First-principles data

Within r2SCAN, cubic NaRbO (F-43m, cubic) is found to have a median photon energy hν for optical transitions of 6.512 eV.

monoclinic Ga2AlP2Sb (Cm, monoclinic) was studied in r2SCAN, where its a equals 13.31 Å, its lattice constant b equals 4.018 Å, its c-axis lattice parameter equals 5.680 Å, its ρ_calc equals 4.228 g/cm³, its avg. NN distance rNN equals 2.408 Å and its lattice angle β of the conventional cell equals 115.2 °.